Simulation summary

formula & space group & method & result \\
\hline
AsBi$_2$S$_2$ & C2/m & r2SCAN+rVV10 and r2SCAN & Fröhlich coupling constant α for holes 0.571; E$_b$ (hole polaron) 12 meV; h⁺ polaron eff. mass 0.29 mₑ; mean longitudinal optical phonon energy 21 meV \\
K$_2$O$_9$Si$_3$Ti & R3 & r2SCAN & Fröhlich coupling constant α for holes 11.4; mean longitudinal optical phonon energy 63 meV \\